4H-SiC, complex of a N-on-C substitution and a H interstitial, 4H polytype, charge +1, spin 1/2, on the quasi-cubic site of C, about Cs symmetry, nucleus: H with 3 Si at 1.92 to 2.00 Å and 3 C at 2.06 to 2.12 Å, part of the defect and with the most spin
functional: r2SCAN on HSE06 geometries
remark: this charge is never the stable one
A_iso(¹H): 998 MHz
axial component b of the ¹H hyperfine tensor (with A∥ = a + 2b): 2.79 MHz
Voronoi spin population of the atom: 0.442 electrons

Si2N2O (Cmc21), N on O's site next to interstitial H, charge +1, spin 1/2, about Cs symmetry, nucleus: H with 1 N at 1.03 Å, part of the defect, 1.03 Å from the atom with the most spin
functional: HSE
A_iso(¹H): -41.9 MHz
axial component b of the ¹H hyperfine tensor (with A∥ = a + 2b): 21.7 MHz
Voronoi spin population of the atom: 0.027 electrons
s contribution to the site's PAW-sphere spin magnetisation: -0.010 electrons
integrated p spin density inside the atomic PAW sphere: 0.005 electrons

diamond cubic Si (Fd-3m, No. 227), complex of a Pd substitutional and a H interstitial, charge 0, spin 1/2, about C1 symmetry, nucleus: H with 1 Pd at 1.66 Å and 1 Si at 1.70 Å, part of the defect, 2.57 Å from the atom with the most spin
functional: DD-PBE0 on HSE06 geometries
A_iso(¹H): -13.1 MHz
axial component b of the ¹H hyperfine tensor (with A∥ = a + 2b): -2.68 MHz
Voronoi spin population of the atom: 0.023 electrons

theta-Al2O3, H interstitial, charge 0, spin 1/2, about Cs symmetry, nucleus: H with 1 O at 1.52 Å, part of the defect and with the most spin
functional: DD-PBE0 on HSE06 geometries
remark: this charge is never the stable one
A_iso(¹H): 968 MHz
axial component b of the ¹H hyperfine tensor (with A∥ = a + 2b): 8.08 MHz
Voronoi spin population of the atom: 0.548 electrons

baddeleyite-type HfO2, complex of a H interstitial and a H interstitial, charge +1, spin 1/2, about C1 symmetry, nucleus: H with 1 O at 0.98 Å and 1 Hf at 2.37 Å, part of the defect, 3.11 Å from the atom with the most spin
functional: HSE
remark: this charge is never the stable one
A_iso(¹H): 0.41 MHz
axial component b of the ¹H hyperfine tensor (with A∥ = a + 2b): 1.21 MHz
Voronoi spin population of the atom: 0.003 electrons

low quartz (SiO2), complex of a vacant Si site and a H interstitial, charge -2, spin 1/2, about C1 symmetry, nucleus: H with 1 O at 1.07 Å, part of the defect, 2.52 Å from the atom with the most spin
functional: PBEsol on HSE06 geometries
A_iso(¹H): 0.04 MHz
axial component b of the ¹H hyperfine tensor (with A∥ = a + 2b): 3.91 MHz
Voronoi spin population of the atom: 0.002 electrons

β-Si3N4, complex of a C-on-Si substitution and a H interstitial, charge 0, spin 1/2, about Cs symmetry, nucleus: H with 1 N at 1.00 Å, part of the defect, 1.88 Å from the atom with the most spin
functional: HSE
remark: this charge is never the stable one
A_iso(¹H): 0.52 MHz
axial component b of the ¹H hyperfine tensor (with A∥ = a + 2b): 8.30 MHz
Voronoi spin population of the atom: 0.016 electrons
integrated p spin density inside the atomic PAW sphere: 0.001 electrons